DFT results

When the reaction O-[C5H13O2Si]* + HfCl4 → O-HfCl3* + [C5H13O2Si]Cl at a full inhibitor layer of trimethoxy(propyl)silane (bound by Si(nPr)(OMe)3 + H* → SiC5H13O2* + CH4O; 2.8 per nm²) on OH-terminated amorphous SiO2 (4.1 OH nm⁻²) (lateral cell area 1.45 nm², under 10 Pa of gas) is calculated with transition-state theory on rev-vdW-DF2//r²SCAN+rVV10 (remark: not checked against measurements; one patch of a glass that a learned potential made; the slab has a lower form; with estimated vibrations), the log10 of the rate constant of the reaction from the adsorbed state in s⁻¹ (250 °C) is -14.2.